Computed values

Calculations on Hf on Si's site in amorphous Hf2Si2O5N2 (mean over sites) with DFT (r2SCAN) (remark: the same calculation in HSE06 failed its lab check in oxides; a learned potential made the glass) yield a (0/+1) charge transition level above the VBM of 0.13 eV and a (-1/0) charge transition level above the VBM of 3.13 eV.